MoO2I2 adsorbed on Mo(321) precovered with 5.4 I per nm², 1.11 nm² cell; RPBE//rev-vdW-DF2 (remark: the same calculation in rev-vdW-DF2 missed its lab check on clean surfaces; the layer rearranges into a higher form than its reference, and a lower one may exist); adsorption energy ΔE_ads (exothermic negative) -1.03 eV